orthorhombic WO(PO4) (P2_12_12_1, orthorhombic) / r²SCAN+U and HSE06 (remark: signs depend on the cell's orientation) / d14 coefficient -2.1 pC/N / d25 coefficient -5.2 pC/N / d36 coefficient -3.3 pC/N
hexagonal Y3CuSiSe7 (P6_3, hexagonal) / r2SCAN (remark: signs depend on the cell's orientation) / d14 coefficient -2.3 pC/N / d15 coefficient -9.7 pC/N / d31 coefficient -17.9 pC/N / d33 coefficient 48.7 pC/N